Calculated properties

When P8Th3Y (Pm) is calculated with PBEsol, the average distance from Th to its 9 nearest neighbors is 2.950 Å and the average distance from Y to its 9 nearest neighbors is 2.896 Å.